Calculated properties

At the AM05 level, YZrIr₂Al (I4̄m2) shows a formation energy of -0.77 eV/atom.
At the HSE level, BaPO₃ (C2/m) shows a formation energy of -2.00 eV/atom.
At the PET-OMat-S (machine-learned potential) level, Mg3Pb2HgS6 (P3m1) shows a formation energy of -0.82 eV/atom.
According to r²SCAN, Zr₂Ru₃Sn (P3̄m1) has a formation energy of -0.69 eV/atom.